First-principles data

MoO(OH)Cl2* + H* → MoOCl2* + H2O* on Mo(321)
functional: r2SCAN+rVV10//rev-vdW-DF2
remark: the same calculation in rev-vdW-DF2 missed its lab check; only an estimate, as no saddle converged; further bonds break past the saddle
activation barrier from reactants adsorbed at infinite separation: 1.99 eV

reaction of adsorbed cyclo[C(CHCH)CCCHCH] with adsorbed O to adsorbed cyclo[C(CHC)CCCHCH] and OH on Ru(10-15)
functional: r2SCAN+rVV10//rev-vdW-DF2
remark: the same calculation in rev-vdW-DF2 missed its lab check
activation barrier from reactants adsorbed at infinite separation: 1.57 eV